DFT results

Pd3Zn2Al [Cmmm, orthorhombic]
functional: vdW-DF-C09
formation energy: -0.74 eV/atom

BaCd2O3 [P-3m1, trigonal]
functional: optPBE-vdW
formation energy: -1.67 eV/atom

Li4Mg3ZnAs4 [P-43m]
functional: r²SCAN
formation energy: -0.83 eV/atom

FrFeF6 [R-3, rhombohedral]
functional: SCAN+rVV10
formation energy: -2.40 eV/atom

NaMgAs [P-6m2, hexagonal]
functional: r²SCAN
formation energy: -0.58 eV/atom

Ga2B5As2Sb5 [R3m, rhombohedral]
functional: vdW-DF3-opt2
remark: doubtful: it includes the strain energy of another functional's geometry
formation energy: 0.36 eV/atom

Ba2Ag2SeTeH2 [P4mm, tetragonal]
functional: r²SCAN
formation energy: -0.91 eV/atom

beta-GaSe [P63/mmc, hexagonal], started as P63/mmc
functional: SCAN+rVV10
formation energy: -0.60 eV/atom
experiment: GaSe (phase not stated): formation enthalpy = -161.2 kJ/mol

AlZrZn2 [Amm2, orthorhombic]
functional: r²SCAN
formation energy: -0.20 eV/atom

RbN3 [R-3m, rhombohedral]
functional: PET-MAD-S 1.6 (machine-learned potential)
formation energy: -0.21 eV/atom
experiment: RbN3 (I4/mcm): formation enthalpy = -0.29 kJ/mol

PbGe4Si [P3m1, trigonal]
functional: optB88-vdW
remark: doubtful: it includes the strain energy of another functional's geometry
formation energy: 0.18 eV/atom

ZrZnCu4 [F-43m, cubic]
functional: PET-OMat-S (machine-learned potential)
formation energy: -0.15 eV/atom

YHfInGa [F-43m, cubic]
functional: PBEsol
formation energy: -0.30 eV/atom

W3TiSe4Te4 [Pmm2, orthorhombic]
functional: TM
remark: doubtful: it includes the strain energy of another functional's geometry
formation energy: -0.46 eV/atom

In2B3As2Sb3 [Imm2, orthorhombic]
functional: r²SCAN
formation energy: 0.26 eV/atom

LaPtGe2Sn [I4mm]
functional: r2SCAN+SOC
formation energy: -0.72 eV/atom

Ti4ZnInC2 [P-6m2, hexagonal]
functional: MACE-MPA-0 (machine-learned potential)
formation energy: -0.65 eV/atom

KPbSeI [R3m, rhombohedral]
functional: PBEsol
formation energy: -1.01 eV/atom

LaNiSiN [P4/nmm, tetragonal]
functional: HSE06
remark: doubtful: it includes the strain energy of another functional's geometry
formation energy: -1.12 eV/atom

ordered TaGe0.5Si1.5 [Amm2, orthorhombic]
functional: r²SCAN
formation energy: -0.30 eV/atom

ordered Al0.25In0.75Te [Pm-3m, cubic]
functional: LDA
formation energy: -0.27 eV/atom

LaAu4ZnIn [I-4m2, tetragonal]
functional: r²SCAN
formation energy: -0.58 eV/atom

AlSiTe3 [P-31m, trigonal]
functional: LDA
formation energy: -0.25 eV/atom

Mg2Hg2ZnTe5 [R3m, rhombohedral]
functional: PET-OMat-S (machine-learned potential)
formation energy: -0.49 eV/atom

K2CdSiSe4 [I-4, tetragonal]
functional: PBEsol
formation energy: -0.84 eV/atom

Sr2Ni3P4 [P-4m2, tetragonal]
functional: LDA
formation energy: -0.86 eV/atom

Ta2V2CN [Imm2, orthorhombic]
functional: r²SCAN
formation energy: -0.65 eV/atom

Au2InBS4 [I-4]
functional: LDA
remark: doubtful: it includes the strain energy of another functional's geometry
formation energy: -0.27 eV/atom

KLiZnTe2 [P3m1, trigonal]
functional: HSE06
formation energy: -0.97 eV/atom

KTaN2 [I-42d, tetragonal]
functional: r²SCAN
formation energy: -1.14 eV/atom

ReVB2 [Amm2]
functional: AM05
formation energy: -0.64 eV/atom

Ta4CuGa [I422]
functional: LDA
remark: doubtful: it includes the strain energy of another functional's geometry
formation energy: -0.11 eV/atom